- otherwise H-covered Si(001)-(2×1) with SB steps (rebonded), reaction Ge2H6(g) → GeH3* + GeH3* (dissociative adsorption) at two neighbouring rebonded atoms at a step's foot (bare Ge and bare Ge), 4.73 nm² supercell: r2SCAN+rVV10 product r(Ge–Ge), min of 2 new bonds 2.42 Å, final-state Ge–Ge bond length for the longer of the two newly formed bonds 2.43 Å